Calculated properties

| Formula | Space group | System | Theory | Remark | Result |
|---|---|---|---|---|---|
| amorphous In-Ga-Zn oxide (In:Ga:Zn = 2:1:1) | - | In atom (bonded to 5 O and 1 H; to 5 O without the defect; 1.88 Å from the defect) at interstitial H (charge -1; as H on metal; nearest metals In at 1.8 Å, In at 1.9 Å, Ga at 2.8 Å, In at 3.4 Å and Ga at 3.5 Å) | LAK on r2SCAN geometries | such values missed their lab check, which had only other elements; a learned potential made the glass; usually not the lowest form at this charge | ¹¹⁵In NQCC (C_Q) 61 MHz |
| HfRhGe | Pnma | r2SCAN structure, axes b < a < c | r2SCAN+SOC | - | specific Sharvin conductance, (111) plane 0.437 ×10¹⁵ S/m² |
| decomposition of adsorbed CH2CH to adsorbed CH2 and adsorbed CH on the Pt(111) surface | - | - | RPBE//rev-vdW-DF2 | not checked against measurements | reaction energy E_rxn, non-interacting separate adsorbates -0.03 eV |
| am-SiO2 with a surface concentration of 4.1 Si-CH3 moieties per nm² | - | C atom (in a molecule with no bond to the surface; bonded to H, C and 2 Co) of intact adsorbed dicobalt hexacarbonyl tert-butylacetylene, adsorbed at an areal density of 0.69/nm² | PBEsol ΔSCF on r2SCAN+rVV10 geometries | not checked against measurements; one small patch, and a learned potential made the glass | core-level C 1s binding-energy shift (relative to C bonded to H, C and 2 Co in gaseous CCTBA) -1.10 eV |